According to r²SCAN+rVV10, the InP(110)-supported Mn_2 cluster (bare support) (most stable structure that is 3D or stands on the surface) (remark: the heaped form may be barely stable, or a saddle) has a shortest Mn-Mn distance within the cluster of 2.59 Å, a shortest distance to a surface P atom of 2.54 Å, a net Bader charge on the cluster of 0.91 e, a net Hirshfeld spin moment on the cluster of 0.8 μB and an adhesion energy against the free cluster frozen in this shape (positive if bound) of 3.06 eV. According to r²SCAN+rVV10, adsorbed Mn cluster of size n = 3 on an isolated MoS$_{2}$ monolayer with a 1/16 fraction of S vacancies in its top S plane (most stable structure that is 3D or stands on the surface) has a shortest Mn-Mn distance within the cluster of 2.44 Å, a shortest distance to a surface S atom of 2.37 Å, a net Bader charge on the cluster of 1.22 e, a net Hirshfeld spin moment on the cluster of 4.0 μB and an adhesion energy against the free cluster frozen in this shape (positive if bound) of 5.11 eV. According to r²SCAN+rVV10, Mn4 adsorbed on single-layer 1T-HfS$_{2}$ (energetically best arrangement flat on the substrate) (remark: the flat form isn't level) has a shortest Mn-Mn distance within the cluster of 2.70 Å, a shortest distance to a surface S atom of 2.31 Å, a net Bader charge on the cluster of 2.36 e, a net Hirshfeld spin moment on the cluster of 1.2 μB and an adhesion energy against the free cluster frozen in this shape (positive if bound) of 5.55 eV. According to r²SCAN+rVV10, 2-atom manganese cluster on the (100) surface of copper (energetically best arrangement flat on the substrate) has a shortest Mn-Mn distance within the cluster of 2.73 Å, a shortest distance to a surface Cu atom of 2.50 Å, a net Bader charge on the cluster of 0.92 e, a net Hirshfeld spin moment on the cluster of 0.0 μB and an adhesion energy against the free cluster frozen in this shape (positive if bound) of 5.37 eV. At the r²SCAN+rVV10 level, 6-atom manganese cluster on the (110) surface of molybdenum (most stable structure that is 3D or stands on the surface) shows a shortest Mn-Mn distance within the cluster of 2.49 Å, a shortest distance to a surface Mo atom of 2.54 Å, a net Bader charge on the cluster of 0.72 e, a net Hirshfeld spin moment on the cluster of 7.6 μB and an adhesion energy against the free cluster frozen in this shape (positive if bound) of 13.58 eV.